First-principles data

At the r2SCAN level, Nb2GaN (space group P63/mmc) shows an interband ε2 at 3 eV of 17 and an interband ε2 at 5 eV of 10.